[r²SCAN + T-matrix and Boltzmann transport] gallium nitride (GaN), substitutional Cr impurity at the Ga site (CrGa), neutral, 3 unpaired electrons, averaged over directions (remark: this method missed its lab check; leaves out scattering by the defect's spin or reorientation): lattice thermal conductivity at 300 K (1e17 defects/cm³) = 240 W/(m K), lattice thermal conductivity at 300 K (1e18 defects/cm³) = 237 W/(m K), lattice thermal conductivity at 300 K (1e19 defects/cm³) = 211 W/(m K), lattice thermal conductivity at 300 K (1e20 defects/cm³) = 128 W/(m K), lattice thermal conductivity at 300 K (1e21 defects/cm³) = 41.5 W/(m K)
[rev-vdW-DF2] decomposition of SiHCl₃* to SiCl₃* + H* over Ni/Si-terminated NiSi(111) in the presence of coadsorbed CO (8.6 nm⁻²), 1.16 nm² cell (remark: the surface itself rearranges): Si-H distance in the transition state (breaking bond) = 1.72 Å, magnitude of the transition state's imaginary frequency (rigid slab) = 80 cm-1, net Bader charge on the adsorbate in the transition state = -0.47 e, zero-point correction to the forward barrier = -0.06 eV